DFT results

Within DFT-r2SCAN, substitutional P on the Al site at the Σ5 (310)[001] symmetric tilt grain boundary in L1₂-ordered Al3Sc (solute replacing Al at 1.9 Å from the GB plane, coverage of 1 atom per 1.06 nm²) (remark: not checked against measurements) is found to have an energy change on moving the solute from a substitutional site in bulk Al3Sc to the segregation site of -0.98 eV.